First-principles data

formula & symmetry & system & method & remark & result \\
\hline
Sb2S2Se & R-3m & -0.75% biaxial strain in the (0001) plane & HSE06+D3 & doubtful & elastic strain energy 1.022 meV atom⁻¹ \\
AgTlTe & Pnma & +0.8% biaxial strain in the (001) plane & DFT-r2SCAN & - & elastic strain energy 0.330 meV atom⁻¹; average in-plane stress (tensile positive) 0.226 GPa \\
wurtzite ZnSe & P63mc & +1% uniaxial strain along [1-100] & Stillinger-Weber (force field) & - & elastic strain energy 0.527 meV atom⁻¹; uniaxial stress (+ tensile, − compressive) 0.755 GPa \\
carbon & Fd-3m, #227 & -2.4% [111] uniaxial strain & AIREBO (force field) & - & elastic strain energy 15.75 meV atom⁻¹; uniaxial stress (+ tensile, − compressive) -38.59 GPa \\
Al5P4Sb & I-4 & -3% biaxial strain in the (001) plane & DFT-r2SCAN & - & elastic strain energy 16.82 meV atom⁻¹; average in-plane stress (tensile positive) -4.212 GPa \\
KAlSeTe & I212121 & +3.6% uniaxial strain along [010] & MACE-MPA-0 (machine-learned potential) & - & elastic strain energy 4.522 meV atom⁻¹; uniaxial stress (+ tensile, − compressive) 1.224 GPa \\
HfSn2S5Se & Cm, #8 & -1.5% [001] uniaxial strain & rVV10 & - & elastic strain energy 0.561 meV atom⁻¹; uniaxial stress (+ tensile, − compressive) -0.520 GPa \\
InGeGaTe3 & I4mm & +2% biaxial strain in the (100) plane, other dimensions held & DFT-r2SCAN & - & elastic strain energy 5.536 meV atom⁻¹; average in-plane stress (tensile positive) 1.533 GPa \\
Na2Pd3O4 & Immm, #71 & +2% [001] uniaxial strain & optPBE-vdW & - & elastic strain energy 1.383 meV atom⁻¹; uniaxial stress (+ tensile, − compressive) 1.949 GPa \\
GST124 & R3m, #160 & (0001)-plane biaxial strain: -2% & rVV10 & - & elastic strain energy 5.973 meV atom⁻¹; average in-plane stress (tensile positive) -1.470 GPa \\
CsHF & C2/m & -0.75% uniaxial strain along [100] & DFT-PBEsol & - & elastic strain energy 0.161 meV atom⁻¹; uniaxial stress (+ tensile, − compressive) -0.293 GPa \\
Ga4P3As & P3m1 & -1% biaxial strain in the (11-20) plane & GFN1-xTB (tight binding) & - & elastic strain energy 1.948 meV atom⁻¹; average in-plane stress (tensile positive) -1.381 GPa \\
Na2LiTlI4 & Cmmm & +1% biaxial strain in the (010) plane, other dimensions held & DFT-r2SCAN & - & elastic strain energy 0.893 meV atom⁻¹; average in-plane stress (tensile positive) 0.400 GPa \\
In2Al2NP3 & Pmm2, #25 & +3% [010] uniaxial strain & GFN1-xTB (tight binding) & - & elastic strain energy 4.920 meV atom⁻¹; uniaxial stress (+ tensile, − compressive) 2.436 GPa \\
aluminum vanadate & F-43m, #216 & (001)-plane biaxial strain: +1% & r2SCAN-L & - & elastic strain energy 0.598 meV atom⁻¹; average in-plane stress (tensile positive) 0.741 GPa \\
ordered In0.5Ga0.5P0.25As0.75 & R3m, #160 & (10-10) plane strained biaxially by +3%, remaining dimensions unchanged & Hartree-Fock & - & elastic strain energy 26.06 meV atom⁻¹; average in-plane stress (tensile positive) 4.933 GPa \\